compound  space group  functional  remark  E_form [eV per atom]
VWNb₂S₈  Pmm2  SOGGA  doubtful: it includes the strain energy of another functional's geometry  -1.01